{"compound": "Ag0.633Cu0.367AlO2", "space_group": "R-3m", "system": "random solid solution", "method": "DFT (r2SCAN)", "mean Ag–O NN distance [Å]": 2.08, "mean Cu–O NN distance [Å]": 1.92}
{"compound": "V0.5Ru0.5O2", "space_group": "Pmma", "system": "random solid solution", "method": "r²SCAN+U", "mean V–O NN distance [Å]": 1.94, "mean Ru–O NN distance [Å]": 1.97}
{"compound": "Sc0.25Mg0.75B2", "space_group": "P6/mmm", "system": "random solid solution", "method": "DFT (r2SCAN)", "mean Sc–B NN distance [Å]": 2.50, "mean Mg–B NN distance [Å]": 2.51}
{"compound": "ZnSn0.125Si0.875P2", "space_group": "I-42d", "system": "random alloy", "method": "DFT (r2SCAN)", "mean Sn–P NN distance [Å]": 2.47, "mean Si–P NN distance [Å]": 2.26}
{"compound": "Nb0.5Mn0.5Rh", "space_group": "P4/mmm", "system": "random alloy", "method": "DFT (r2SCAN)", "average first-neighbour Nb–Nb interatomic distance [Å]": 2.98, "mean Nb–Mn NN distance [Å]": 2.92, "mean Nb–Rh NN distance [Å]": 2.73, "average first-neighbour Mn–Mn interatomic distance [Å]": 2.89, "mean Mn–Rh NN distance [Å]": 2.70}
{"compound": "V0.5Mo0.5", "space_group": "Im-3m", "system": "random solid solution", "method": "DFT (r2SCAN)", "average first-neighbour V–V interatomic distance [Å]": 2.65, "mean V–Mo NN distance [Å]": 2.65, "average first-neighbour Mo–Mo interatomic distance [Å]": 2.67}
{"compound": "TiInO3", "space_group": "P-1", "system": "random solid solution", "method": "r²SCAN+U", "mean Ti–O NN distance [Å]": 2.10, "mean In–O NN distance [Å]": 2.18}
{"compound": "CuAl0.5Ga0.5Se2", "space_group": "I-42d", "system": "random solid solution", "method": "DFT (r2SCAN)", "mean Al–Se NN distance [Å]": 2.41, "mean Ga–Se NN distance [Å]": 2.43}
{"compound": "(Cu0.25Ag0.75)2O", "space_group": "Pn-3m", "system": "random solid solution", "method": "DFT (r2SCAN)", "mean Cu–O NN distance [Å]": 1.81, "mean Ag–O NN distance [Å]": 2.08}
{"compound": "Ba0.25Ca0.75MoO4", "space_group": "I41/a", "system": "random solid solution", "method": "DFT (r2SCAN)", "mean Ba–O NN distance [Å]": 2.68, "mean Ca–O NN distance [Å]": 2.49}
{"compound": "Ge0.881Ti0.119O2", "space_group": "P42/mnm", "system": "random solid solution", "method": "DFT (r2SCAN)", "mean Ge–O NN distance [Å]": 1.89, "mean Ti–O NN distance [Å]": 1.94}
{"compound": "Ir0.746Ag0.254", "space_group": "Fm-3m", "system": "random alloy", "method": "DFT (r2SCAN)", "average first-neighbour Ir–Ir interatomic distance [Å]": 2.73, "mean Ir–Ag NN distance [Å]": 2.81, "average first-neighbour Ag–Ag interatomic distance [Å]": 2.75}